{"formula": "Ru", "sg": "Fm-3m", "case": "(001) surface, 13.1 Å film", "xc": "EAM (force field)", "surface energy σ [J/m2]": 2.9}
{"formula": "ordered In₀.₅Ga₀.₅Bi", "sg": "P4̄m2", "xc": "LDA", "a [angstrom]": 4.685, "lattice parameter c [angstrom]": 4.901, "ρ [g/cm3]": 9.301, "⟨dNN⟩ [angstrom]": 3.006, "shortest interatomic contact [angstrom]": 3.006}